Within optB88-vdW, PbSc2GeO6 in R3 (remark: doubtful: it includes the strain energy of another functional's geometry) is found to have a formation energy per atom of -2.7 eV atom⁻¹.